Calculated properties

We ran HISS+SOC on Ga$_{4}$SiGeTe$_{2}$ (I$\bar{4}$) and found that its calculated band gap E$_{g}$ is 1.37 eV.

When MgHg$_{2}$S$_{3}$ (Cc) is calculated with SOGGA, the direction-averaged hole mass m$_{h}$ (harmonic mean) is 0.249 m_e.